Simulation summary

We ran rVV10 on In3GaAs2NSb (Cm, #8) (remark: doubtful: it includes the strain energy of another functional's geometry) and found that its mixing energy relative to In3GaAs3Sb and In3GaN3Sb in the Cm structure is 109.6 meV per atom.